First-principles data

## cubic yttrium hexaboride (YB6) (Pm-3m)
LDA results
remark: without LO-TO splitting
top zone-centre optical mode: 1391 cm^-1

## tetragonal ZrAgGa2 (P4/mmm), at 1.5 gigapascals
PET-MAD-S 1.6 (machine-learned potential) results
remark: without LO-TO splitting
top zone-centre optical mode: 233 cm^-1

## brownmillerite Sr2In2O5 (Ima2), +0.8% uniaxial strain along [100]
PBEsol results
remark: without LO-TO splitting
top zone-centre optical mode: 670 cm^-1

## In5AsSb4 (R3m), on the lattice of Ga5AsSb4
r²SCAN results
remark: without LO-TO splitting
top zone-centre optical mode: 260 cm^-1